DFT results

When perovskite BaTiO3 with 4 La for Ba and 4 Sc for Ti in 8 formula units (one quasi-random cell, stress-free, space group Cc, pseudocubic axes a ≤ b ≤ c) is calculated with PBEsol on r2SCAN+rVV10 geometries (remark: this method missed its lab check), the optical dielectric constant ε_opt (E ∥ a) is 5.51, the high-frequency relative permittivity ε∞ in the b direction is 5.51 and the optical permittivity ε∞ along c is 5.60.